Computed values

r2SCAN with half a core hole gives an O atom (neighbours Ga at 1.81 Å (which has 4 O), Zn at 1.89 Å (4 O), Ga at 1.90 Å (3 O); 2.96 Å from the defect) at an O vacancy (charge 0; the missing O was bonded to 1 Ga and 2 Zn; nearest metals Ga at 1.5 Å, Zn at 1.8 Å, Zn at 2.1 Å, Ga at 2.8 Å and Ga at 3.3 Å) in amorphous Ga-Zn-O with Ga:Zn = 1:1 (1 eV smearing, energy calibration from the experimental ZnO peak position) (remark: not checked against measurements; a learned potential made the glass) an O K-edge XAS peak cross-section (1st of 3 peaks) of 1.34 Mb, an O K-edge XAS peak cross-section (peak 2 of 3) of 0.77 Mb and an O K-edge XAS peak height (absolute cross section, 3rd of 3 peaks) of 0.55 Mb.
r2SCAN with half a core hole predicts that an O atom (neighbours Ga at 1.82 Å (which has 4 O), Ga at 1.91 Å (5 O), In at 2.17 Å (6 O)) in a-InGaZnO (In:Ga:Zn = 2:3:1) (pristine structure from quench run 6, 1 eV line broadening, absolute energy scale set by the measured peak of ZnO) (remark: not checked against measurements; a learned potential made the glass) has an O K-edge XAS peak cross-section (1st of 2 peaks) of 0.85 Mb and an O K-edge XAS peak cross-section (peak 2 of 2) of 1.24 Mb.
r2SCAN with half a core hole predicts that the mean spectrum of 8 random O atoms in a-InGaZnO4 at a low density of 4.75 g/cm³ (pristine structure from quench run 7, 1 eV line broadening, absolute energy scale set by the measured peak of ZnO) (remark: not checked against measurements; a learned potential made the glass) has a peak photoabsorption cross section in the single-peaked O K-edge spectrum of 1.00 Mb.
r2SCAN with half a core hole predicts that an O atom (neighbours In at 2.10 Å (which has 4 O), In at 2.11 Å (5 O), In at 2.17 Å (5 O); 1.89 Å from the defect) at an O vacancy (charge +2; the missing O was bonded to 2 In and 1 Zn; nearest metals In at 2.4 Å, Zn at 2.6 Å, In at 2.8 Å, In at 3.0 Å and In at 3.1 Å) in amorphous In-Zn-O with In:Zn = 2:1 (1 eV smearing, energy calibration from the experimental ZnO peak position) (remark: not checked against measurements; a learned potential made the glass) has an O K-edge XAS peak cross-section (1st of 2 peaks) of 1.27 Mb and an O K-edge XAS peak cross-section (peak 2 of 2) of 0.87 Mb.